tetragonal TiCoAl (I4mm, #107) was studied in PBEsol, where its heat of formation equals -0.46 eV per atom. Within LDA, monoclinic Ag$_{2}$CdSiSSe$_{3}$ (Cm, #8) is found to have a θ$_{D}$ from elastic constants of 206.6 K. ilmenite-type ZnSnO$_{3}$ (+3% biaxial strain in the (0001) plane) was studied in r2SCAN, where its length of lattice vector a equals 5.458 angstrom, its cell length c equals 13.71 angstrom, its theoretical density equals 6.537 g/cm3, its nearest-neighbor distance averaged over all atoms equals 2.056 angstrom, its shortest center-to-vertex distance in the Sn coordination polyhedron equals 2.070 angstrom and its distance from Sn to its farthest first-shell neighbor equals 2.133 angstrom. Experimentally, unstrained ZnSnO3 (ilmenite, R-3) has a = 5.284, c = 14.091 Å (powder X-ray diffraction). Within HSE06, trigonal KLaGeF$_{6}$ (P3, #143) is found to have a lowest optical-branch frequency at the BZ center (negative for an imaginary mode) of 43.33 cm⁻¹. monoclinic Ba$_{2}$CaNbO$_{6}$ (C2/m, #12) (-4.5% uniaxial strain along [100], other dimensions held) was studied in PBEsol, where its D(E) averaged from about 0.2 eV below to about 0.2 eV above E$_{F}$ equals 0.956 states/eV per atom, its E(ε) − E(0) equals 19.33 meV atom⁻¹ and its σ (uniaxial, tension positive) equals -9.682 GPa. tetragonal Ti$_{4}$IrZn (P4/mmm, #123) was studied in PBEsol, where its K$_{0}$ equals 152 GPa. tetragonal K$_{2}$HgSiSe$_{4}$ (I$\bar{4}$2m, #121) (+1.2% uniaxial strain along [001]) was studied in HSE06, where its theoretical E$_{g}$ (direct) equals 2.792 eV. orthorhombic In$_{4}$GaBAs$_{6}$ (C222, #21) was studied in PBEsol, where its mean atomic volume equals 24.4 A^3/atom. Within Stillinger-Weber (force field), rhombohedral ordered ZnS$_{0.4}$Se$_{0.2}$Te$_{0.4}$ (R3m, #160) is found to have a stiffness matrix element C44 of 27.32 GPa, a ν$_{VRH}$ of 0.335, a longitudinal sound speed in the polycrystalline material of 5.327 km/s, a polycrystalline shear wave velocity of 2.653 km/s and a θ$_{D}$ from elastic constants of 307.5 K. hexagonal Hf$_{2}$S (P6$_{3}$/mmc, #194) was studied in optPBE-vdW, where its lowest optical-branch frequency at the BZ center (negative for an imaginary mode) equals 75.58 cm⁻¹. orthorhombic Sc$_{3}$Ir$_{3}$Rh$_{3}$AlGa$_{2}$ (Imm2, #44) was studied in BEEF-vdW, where its D(E) averaged from about 0.4 eV below to about 0.4 eV above E$_{F}$ equals 0.279 states/eV per atom and its energy relative to the composition-weighted average of ScIrRhGa and ScIrRhAl in their F$\bar{4}$3m forms equals -1.127 meV atom⁻¹. Within PBEsol+SOC, monoclinic NaAgFeBr$_{4}$ (P2/m, #10) (remark: doubtful: it includes the strain energy of another functional's geometry) is found to have an energy relative to the composition-weighted average of Ag$_{2}$FeBr$_{4}$ and Na$_{2}$FeBr$_{4}$ in their Cmmm forms of 9.473 meV atom⁻¹. Within r2SCAN, cubic perovskite CsMgCl$_{3}$ (Pm$\bar{3}$m, #221) (at 2 GPa) is found to have a total (electronic + ionic) dielectric constant of 7.1. K4H2ClBr (P2/m) (at 6 GPa) was studied in r²SCAN+D3(BJ) (remark: without LO-TO splitting), where its maximum zone-center phonon frequency (no LO-TO splitting) equals 871 cm⁻¹. LiSc2TaO6 (R3) was studied in AM05, where its theoretical E$_{g}$ (direct) equals 4.361 eV. Within PET-OMat-S (machine-learned potential), tetragonal Pt$_{5}$AlGe (P4/mmm, #123) is found to have a lowest optical-branch frequency at the BZ center (negative for an imaginary mode) of 64.08 cm⁻¹. CaMgGa3 (I-4m2) (on the lattice of CaZnGa3) was studied in r2SCAN (remark: without LO-TO splitting), where its maximum zone-center phonon frequency (no LO-TO splitting) equals 296 cm⁻¹. Within r2SCAN, orthorhombic TeO$_{2}$ (Fdd2, #43) (+2% uniaxial strain along [010], other dimensions held) is found to have an E(ε) − E(0) of 2.510 meV atom⁻¹ and a σ (uniaxial, tension positive) of 2.848 GPa. trigonal TaVCSi (P$\bar{3}$m1, #164) was studied in PET-OMAD-S (machine-learned potential), where its stiffness matrix element C44 equals 180.2 GPa, its ν$_{VRH}$ equals 0.271, its longitudinal sound speed in the polycrystalline material equals 6.226 km/s, its polycrystalline shear wave velocity equals 3.492 km/s and its θ$_{D}$ from elastic constants equals 501.2 K. hexagonal Cu$_{3}$O (P6$_{3}$22, #182) was studied in MACE-MPA-0 (machine-learned potential), where its mean atomic volume equals 11.5 A^3/atom. trigonal CdGe$_{2}$SeTe$_{2}$ (P3m1, #156) was studied in HSE06, where its theoretical E$_{g}$ (direct) equals 1.082 eV and its hole effective mass m$_{h}$* harmonically averaged over directions equals 0.417 mₑ. Within EAM (force field), monoclinic Pt$_{2}$CoNiCu$_{2}$Al$_{4}$ (Cm, #8) is found to have a K$_{0}$ of 111 GPa. Within HSE06, cubic VMnAl$_{2}$ (F$\bar{4}$3m, #216) (-3% uniaxial strain along [110]) is found to have a mean atomic volume of 12.5 A^3/atom. Within r2SCAN, triclinic TaHfC (P$\bar{1}$, #2) is found to have a mean atomic volume of 14.9 A^3/atom.